First-principles data

compound  symmetry  case  method  lowest optical-branch frequency at the BZ center (negative for an imaginary mode) [1/cm]
rock-salt niobium monocarbide  #225  +2.25% uniaxial strain along [111], other dimensions held  optB88-vdW  483.2